Within r2SCAN ΔSCF on r2SCAN+rVV10 geometries, a Br atom (bonded to 3 Ir of the surface; Br-surface Ir 2.60 to 2.62 Å) of reacted SiBr4 (split into Br2Si (on Ir and O) and 2 × Br (on Ir)) on Ir(111)-(2×2) with 0.25 ML of O in fcc sites (coverage 0.98 per nm²) (remark: its lab check passed, but had no case like this; other products may be lower) is found to have a Br 3d5/2 BE (vs. EF, one-point calibration to experiment) of 68.99 eV.